Calculated properties

[optB88-vdW+U] CoC2N2S2 (C2/m): net spin moment = 0.43 μ_B/atom